Within r2SCAN, the Mn-Ni-Fe compound MnNi5Fe2 (I4/mmm) is found to have a density of states N(E) averaged over approximately E_F ± 0.2 eV of 0.507 states/eV per atom, a DOS spin polarization near E_F of -47.83 % and a largest local spin magnetic moment μ_spin of 3.546 Bohr magnetons.
the hafnium vanadium cobalt silicide HfVCoSi2 (I-4m2) (on the lattice of HfZrCoSi2) was studied in HSE06, where its density of states N(E) averaged over approximately E_F ± 0.2 eV equals 0.375 states/eV per atom, its DOS spin polarization near E_F equals 18.44 % and its largest local spin magnetic moment μ_spin equals 2.630 Bohr magnetons.
ScTe (P63/mmc) was studied in r2SCAN, where its density of states N(E) averaged over approximately E_F ± 0.2 eV equals 0.596 states/eV per atom.
the Ni-In compound Ni3In (P6_3/mmc) (at 8 GPa) was studied in PBEsol, where its density of states N(E) averaged over approximately E_F ± 0.2 eV equals 1.129 states/eV per atom, its DOS spin polarization near E_F equals -33.55 % and its largest local spin magnetic moment μ_spin equals 0.153 Bohr magnetons.